Calculations on a freestanding sheet of S2Sb2SnTe2 (+0.5% biaxial strain in its plane) with GGA-PBEsol (remark: doubtful) yield an electron affinity χ of 4.20 eV.
With HSE06@PBE, we obtain for a freestanding sheet of Sb2Se2Te (remark: doubtful) an electron affinity χ of 4.45 eV.
With r²SCAN, we obtain for a freestanding sheet of BrISn (remark: doubtful) an electron affinity χ of 4.03 eV.
Calculations on a freestanding sheet of lead(II) telluride (PbTe) with r²SCAN yield an electron affinity χ of 3.15 eV.